We ran r2SCAN on Nb₃Co₄Cu in I4/mmm, #139 and found that its frequency of the lowest Γ-point optical mode (negative values denote imaginary frequencies) is 113.7 cm-1.
When InAl₂B₂As₅ in R3m, #160 is calculated with r2SCAN, the frequency of the lowest Γ-point optical mode (negative values denote imaginary frequencies) is 40.79 cm-1.
We ran PBEsol on KAgSnF₆ in P312, #149 and found that its frequency of the lowest Γ-point optical mode (negative values denote imaginary frequencies) is 28.56 cm-1, its average high-frequency dielectric constant is 2.123 and its static refractive index n(0) averaged over directions is 1.457.
When GaAlP2 in Pmm2 is calculated with r2SCAN, the frequency of the lowest Γ-point optical mode (negative values denote imaginary frequencies) is 83.39 cm-1, the average high-frequency dielectric constant is 8.288 and the static refractive index n(0) averaged over directions is 2.879.
We ran r2SCAN on NbZnPt₂ in P4/mmm, #123 and found that its frequency of the lowest Γ-point optical mode (negative values denote imaginary frequencies) is 33.33 cm-1.
We ran r2SCAN on Ni4N in Pm-3m (-0.8% biaxial strain in the (001) plane) and found that its frequency of the lowest Γ-point optical mode (negative values denote imaginary frequencies) is 139.1 cm-1.
We ran rVV10 on Ba2GaAl in R3m and found that its frequency of the lowest Γ-point optical mode (negative values denote imaginary frequencies) is 48.31 cm-1.
When Zn₄SSe₂Te in Pmm2, #25 (shear strain of +2.4% between the [100] and [010] directions) is calculated with PBEsol, the frequency of the lowest Γ-point optical mode (negative values denote imaginary frequencies) is 49.91 cm-1.